Calculated properties

According to r²SCAN shifted to the HSE06 gap, LiIrCdH6 (space group F-43m) has a lowest photon energy with direct absorption coefficient α_dir ≥ 10 μm⁻¹ of 5.68 eV, an absorption coefficient at 589 nm from direct transitions of 0.00 per μm and an ideal solar cell efficiency η (thickness L = 0.5 μm, direct absorption) of 0.0 %.

According to r²SCAN, CaNi4In2 (space group I4/mcm) has a partial DOS of Ca 3d states at E_F per eV and Ca atom of 0.22, a partial DOS of Ni 3d states at E_F per eV and Ni atom of 0.77, a partial DOS of In 5s states at E_F per eV and In atom of 0.058 and a partial DOS of In 5p states at E_F per eV and In atom of 0.53.